crystal  symmetry  system  functional  remark  result
ZnCu2SiSe2Te2  Fmm2  -  LAK  doubtful: it includes the strain energy of another functional's geometry  ΔE_f -0.35 eV/atom
CoSb2O6  P-31m  (10-10) surface, 9.0 Å film  HLE16  not the ground state  net magnetic moment μ 0.33 μB per atom
Cu5Ni(11-20) surface  P-3m1  6.3 Å thick layer  WC  doubtful: it includes the strain energy of another functional's geometry  surface energy per unit area 2.39 J/m2
Ni5Pt6Co(010) surface  Cmmm  11.4 Å thick layer  PBEsol  -  electronic DOS in a window of about ±0.2 eV centered on the Fermi energy 1.344 states/eV per atom; spin polarization near E_F -49.28 %; largest on-site spin moment 1.996 μ_B